DFT results

| Crystal | Space group | System | Functional | Result |
|---|---|---|---|---|
| Ge<sub>3</sub>Te<sub>4</sub> | C2/m | (110) surface plane, 11.4 Å film | r²SCAN | mean distance to the nearest neighbour 2.704 Å; distance between the film's outermost nuclei 10.89 Å; shortest distance between two atoms 2.619 Å |
| Ti<sub>6</sub>WO<sub>12</sub> | R-3 | (10-11) surface plane, 11.3 Å film | r²SCAN | mean distance to the nearest neighbour 1.926 Å; distance between the film's outermost nuclei 9.988 Å; shortest distance between two atoms 1.777 Å |
| MoRuAl4 | Cmmm | (100) surface, 6.8 Å film | r²SCAN | mean distance to the nearest neighbour 2.599 Å; distance between the film's outermost nuclei 4.688 Å; shortest distance between two atoms 2.486 Å |
| Cd4ZnS5 | - | (010) film, about 10 Å thick ({110} on the underlying cubic axes), with Te for the outermost S | GGA-PBEsol | mean distance to the nearest neighbour 2.476 Å; height between the outermost atoms 9.283 Å; distance from a replaced site to the nearest atom of the rest of the film 2.711 Å |
| Rh<sub>7</sub>Pt<sub>2</sub> | P-31m | (10-10) surface plane, 8.1 Å film | r²SCAN | mean distance to the nearest neighbour 2.598 Å; distance between the film's outermost nuclei 6.656 Å; shortest distance between two atoms 2.549 Å |
| scheelite LuVO<sub>4</sub> | - | (101) surface plane, 9.0 Å film | HSE06 | mean distance to the nearest neighbour 1.779 Å; distance between the film's outermost nuclei 8.158 Å; shortest distance between two atoms 1.658 Å |
| SrPtZn | P6<sub>3</sub>/mmc | (11-20) surface plane, 6.5 Å film | r²SCAN | mean distance to the nearest neighbour 2.710 Å; distance between the film's outermost nuclei 4.253 Å; shortest distance between two atoms 2.415 Å |
| Cd<sub>4</sub>SnS<sub>3</sub>Te<sub>2</sub> | R3m | (11-20) surface plane, 8.3 Å film | r²SCAN | mean distance to the nearest neighbour 2.562 Å; distance between the film's outermost nuclei 9.843 Å; shortest distance between two atoms 2.453 Å |
| HgZn<sub>2</sub>Te<sub>3</sub> | I-4m2 | (100) surface plane, 6.6 Å film | HSE06 | mean distance to the nearest neighbour 2.659 Å; distance between the film's outermost nuclei 4.947 Å; shortest distance between two atoms 2.615 Å |
| CdInPS | R3m | (11-20) surface plane, 4.1 Å film | HSE06 | mean distance to the nearest neighbour 2.472 Å; distance between the film's outermost nuclei 2.679 Å; shortest distance between two atoms 2.461 Å |
| VPd<sub>2</sub> | Immm | (100) surface plane, 12.1 Å film | GGA-PBEsol | mean distance to the nearest neighbour 2.585 Å; distance between the film's outermost nuclei 10.75 Å; shortest distance between two atoms 2.336 Å |
| Mg<sub>4</sub>Rh<sub>5</sub>Ge | P4/mmm | (110) surface plane, 4.3 Å film | r²SCAN | mean distance to the nearest neighbour 2.588 Å; distance between the film's outermost nuclei 2.785 Å; shortest distance between two atoms 2.526 Å |